formula & symmetry & theory & remark & ΔE$_f$ [eV/atom] \\
\hline
In$_5$N$_2$PAs$_2$ & Cm & r²SCAN & - & -0.13 \\
Na$_2$YScS$_4$ & P2/m & r²SCAN & - & -2.10 \\
SbRh$_3$ & Pm$\bar{3}$m & RPA@r2SCAN & - & -0.29 \\
Zr$_2$CO & R$\bar{3}$m & LDA & - & -2.06 \\
CoNi3 & I4/mmm & RPA@PBEsol & doubtful: it includes the strain energy of another functional's geometry & 0.00 \\
Hf$_2$Ti$_2$CN$_3$ & Pmm2 & rVV10 & doubtful: it includes the strain energy of another functional's geometry & -1.56 \\
Sr$_2$CaSnTe$_2$Se$_2$ & P2/m & r²SCAN & - & -1.64 \\
Sc2InGaN4 & Amm2 & r²SCAN & - & -1.05 \\
NbRuRhPt & Pmmm & optB88-vdW & - & -0.50 \\
KNaCu$_2$Se$_2$ & P$\bar{3}$m1 & PET-OMat-S (machine-learned potential) & - & -0.65 \\
Sr$_2$GeN$_2$F$_2$ & P$\bar{3}$m1 & PET-MAD-S 1.6 (machine-learned potential) & - & -2.01 \\
Ti2MoB2 & P4/mbm & LDA & - & -0.75 \\
Ti$_2$WCu & P4/mmm & PET-OMat-S (machine-learned potential) & - & -0.07 \\
Cd6SSe2Te3 & Pm & MACE-MPA-0 (machine-learned potential) & - & -0.55 \\
PbGaAlS$_4$ & P4/nbm & r²SCAN & - & -0.98 \\
HfPdGe & P$\bar{6}$m2 & GGA-PBEsol & - & -0.79 \\